Computed values

[PBEsol+D3(BJ)] K₃Ag₂AuCl₆ (No. 12) (remark: doubtful: it includes the strain energy of another functional's geometry): mixing enthalpy with respect to C2/m KAuCl₂ and C2/m KAgCl₂ = -1.547 meV per atom